Calculated properties

Within PBEsol+DMFT, CrCu3TeSe3 [R3m] is found to have a highest long-lived on-site d-electron moment in the paramagnetic (PM) phase of 1.476 μ_B, a max. instantaneous d moment of 2.416 μ_B and a quasiparticle mass enhancement of 2.408. Within PBEsol+DMFT, Zr2NbVN4 [P3m1] is found to have a highest long-lived on-site d-electron moment in the paramagnetic (PM) phase of 0.292 μ_B, a max. instantaneous d moment of 1.762 μ_B and a quasiparticle mass enhancement of 1.186. Sc3Zr2TiCo6 [Cmmm] was studied in PBEsol+DMFT, where its highest long-lived on-site d-electron moment in the paramagnetic (PM) phase equals 0.400 μ_B, its max. instantaneous d moment equals 1.608 μ_B and its quasiparticle mass enhancement equals 1.680. Within PBEsol+DMFT, ZrTiGe [P-62m] is found to have a highest long-lived on-site d-electron moment in the paramagnetic (PM) phase of 0.147 μ_B, a max. instantaneous d moment of 1.636 μ_B and a quasiparticle mass enhancement of 1.118. Within PBEsol+DMFT, Pd2GeO6 [C2/m] is found to have a highest long-lived on-site d-electron moment in the paramagnetic (PM) phase of 0.008 μ_B and a max. instantaneous d moment of 1.108 μ_B. ZrTi5N6 [P-3m1] was studied in PBEsol+DMFT, where its highest long-lived on-site d-electron moment in the paramagnetic (PM) phase equals 0.085 μ_B, its max. instantaneous d moment equals 1.423 μ_B and its quasiparticle mass enhancement equals 1.161. Within PBEsol+DMFT, PtPdAgGa [P4mm] (on the lattice of PtPdAgAl) is found to have a highest long-lived on-site d-electron moment in the paramagnetic (PM) phase of 0.021 μ_B, a max. instantaneous d moment of 0.674 μ_B and a quasiparticle mass enhancement of 1.007. HfTiZnIn [P4mm] was studied in PBEsol+DMFT, where its highest long-lived on-site d-electron moment in the paramagnetic (PM) phase equals 0.516 μ_B, its max. instantaneous d moment equals 1.753 μ_B and its quasiparticle mass enhancement equals 1.322.